| formula | symmetry | system | method | remark | net moment [μB per atom] |
|---|---|---|---|---|---|
| HTT NiLa2O4 | - | at 2 GPa | PBEsol | - | 0.16 |
| tetragonal NiIr2Fe | P4/mmm | - | PBE | not the ground state; doubtful | 0.44 |